PdGa5 in I4/mcm, r2SCAN structure by HSE06 + Boltzmann transport with a constant mean free path (remark: the same calculation in r2SCAN missed its lab check; so anisotropic that a polycrystal's value can lie far from the mean) → nH(295 K) from the magnitude of the mean Hall coefficient 2.69 ×10²² cm⁻³, Hall mobility per nanometre of carrier mean free path (T = 295 K) 1.22 cm²/Vs
orthorhombic La2Rh3Si5 in Ibam, no. 72, r2SCAN-optimized geometry with lattice parameters c < a < b by r2SCAN + Boltzmann transport with a constant mean free path (remark: this method missed its lab check; the bands' parts of the mean Hall coefficient nearly cancel, so unequal scattering could change even its sign) → nH(295 K) from the magnitude of the mean Hall coefficient 1.45 ×10²² cm⁻³, Hall mobility per nanometre of carrier mean free path (T = 295 K) 1.72 cm²/Vs
Hf2S in P63/mmc, r2SCAN structure by r2SCAN + spin-orbit coupling + Boltzmann transport with a constant mean free path (remark: the same calculation in r2SCAN missed its lab check) → nH(295 K) from the magnitude of the mean Hall coefficient 0.635 ×10²² cm⁻³, Hall mobility per nanometre of carrier mean free path (T = 295 K) 3.99 cm²/Vs
B20 AuBe, r2SCAN-relaxed structure by PBEsol + Boltzmann transport with a constant mean free path (remark: the same calculation in r2SCAN missed its lab check; the mean Hall coefficient's sign depends on the scattering that is assumed) → nH(295 K) from the magnitude of the mean Hall coefficient 1.27 ×10²² cm⁻³, Hall mobility per nanometre of carrier mean free path (T = 295 K) 3.55 cm²/Vs